First-principles data

When La<sub>3</sub>Si<sub>2</sub>N<sub>3</sub>O<sub>4</sub> (space group I-4m2) is calculated with PBE, the volume is 12.0 Å³/atom.
We ran r2SCAN on Ge<sub>2</sub>SSe<sub>3</sub> (space group C2) and found that its lattice constant a is 8.320 Å, its lattice constant b is 9.407 Å, its lattice constant c is 8.325 Å, its density is 4.224 g/cm³, its mean distance to the nearest neighbour is 2.314 Å and its β of the conventional cell is 91.05 °.
When PbZnEr (space group F-43m) is calculated with PBEsol (remark: not the ground state), the calculated band gap is 0.00 eV.
We ran r2SCAN on CoTi (space group Pm-3m) (remark: not the ground state; doubtful) and found that its magnetic moment is 0.43 μB/atom.
As measured, unstrained SiO2 (quartz, P3121) has a band gap of 9.0 eV (approximate). We ran PBE+D3(BJ) on ideal beta-cristobalite silica (ε = +2.4% along [001], all other strain components zero) and found that its calculated band gap is 5.83 eV.
We ran SevenNet-l3i5 (machine-learned potential) on Pr2AuO4 (space group I4/mmm) and found that its elastic constant C44 is 22.78 GPa.
We ran PBEsol on a free-standing 2D crystal of HfSTe (biaxial strain ε<sub>∥</sub> = +0.75%) and found that its ionization potential is 5.35 eV.
When Al<sub>2</sub>YBiO<sub>6</sub> (space group I-42m) (pressurized to 4 GPa) is calculated with PBEsol (remark: doubtful), the hole mass (harmonic mean over directions) is 1.224 m_e.
We ran PBE+U on EuPt2C2 (space group Fddd) and found that its lattice constant a is 5.446 Å, its lattice constant b is 10.12 Å and its lattice constant c is 10.98 Å.
When Na2SrSiS4 (space group I-42m) is calculated with PBEsol+D3(BJ) (remark: doubtful: it includes the strain energy of another functional's geometry), the formation energy is -1.42 eV/atom.
We ran PBEsol on Mg2Zn3O5 (space group Imm2) (-0.5% biaxial strain in the (010) plane) and found that its hole mass (harmonic mean over directions) is 1.210 m_e, its energy relative to the unstrained cell is 0.470 meV/atom and its mean in-plane stress, positive in tension is -1.094 GPa.
Experimentally, unstrained FeSi (P213) has a band gap of 0.04 eV (approximate value, correlation-induced gap). When epsilon-iron monosilicide ((111) biaxial strain, ε = +2%) is calculated with GW (G₀W₀@PBE) (remark: doubtful: the step to a band edge, which was taken from another method's bands, may not hold here), the calculated band gap is 0.15 eV.